Calculated properties

Ca2TiO4 [Fd-3m]
functional: DFT (r2SCAN)
K_0: 133 GPa

Ti3SnN2 [P63/mmc]
functional: DFT (PBEsol)
K_0: 182 GPa

La5PdSe4 [I4/mmm]
functional: DFT (r2SCAN)
K_0: 70 GPa

Rb2HgGeTe4 [I-42m]
functional: r2SCAN+rVV10
K_0: 21 GPa

Ta3S2 [Aem2]
functional: DFT (r2SCAN)
K_0: 129 GPa

Y3HfN4 [R-3m]
functional: DFT (r2SCAN)
K_0: 195 GPa

PbTiO4 [I4_1md]
functional: r2SCAN+rVV10
K_0: 192 GPa

Er4GeSe3 [I4/mmm]
functional: r2SCAN+rVV10
K_0: 88 GPa

LiCo4O8 [R-3m]
functional: DFT (r2SCAN)
K_0: 76 GPa

Ba4ZrO6 [I4/mmm]
functional: DFT (r2SCAN)
K_0: 93 GPa

Sr3Cu2Ge3 [Cmcm]
functional: DFT (r2SCAN)
K_0: 50 GPa

Pr2Zr2O7 pyrochlore
functional: DFT (r2SCAN)
K_0: 174 GPa

InMo6S8 [R-3]
functional: DFT (r2SCAN)
K_0: 71 GPa

RbHgI3 [P2_1/c]
functional: r2SCAN+rVV10
K_0: 12 GPa

Ti4NbIn3 [I4/mmm]
functional: DFT (r2SCAN)
K_0: 117 GPa

Ti3NbAl2C2 [P3m1]
functional: DFT (r2SCAN)
K_0: 157 GPa

IrBi2 [P2_1/c]
functional: r2SCAN+rVV10
K_0: 108 GPa

Rh4SiAs3 [Pm]
functional: DFT (r2SCAN)
K_0: 181 GPa

P2S7 [P21/c]
functional: r2SCAN+rVV10
K_0: 12 GPa

Sc2ZrN3 [Immm]
functional: r2SCAN+rVV10
K_0: 235 GPa

Y3SnC [Pm-3m]
functional: DFT (r2SCAN)
K_0: 87 GPa

Y20InSi11 [Amm2]
functional: DFT (r2SCAN)
K_0: 73 GPa

V4GaN2 [Cmcm]
functional: DFT (r2SCAN)
K_0: 209 GPa

CdZn4Te4S [I-4]
functional: r2SCAN+rVV10
K_0: 54 GPa

ordered MgTe0.75S0.25 [I-42m]
functional: r2SCAN+rVV10
K_0: 43 GPa

V3MoRu2 [Cmmm]
functional: DFT (r2SCAN)
K_0: 262 GPa

Ti6AuGa [Pm-3]
functional: r2SCAN+rVV10
K_0: 134 GPa

Mg3WN4 [Pmn21]
functional: DFT (r2SCAN)
K_0: 130 GPa

DyMgIn [P-62m]
functional: DFT (r2SCAN)
K_0: 59 GPa

Sc2PtSi [Amm2]
functional: DFT (LDA)
K_0: 124 GPa

Pd5B2 [C2/c]
functional: DFT (r2SCAN)
K_0: 198 GPa

Tm4Ir7Ge6 [Im-3m]
functional: DFT (r2SCAN)
K_0: 181 GPa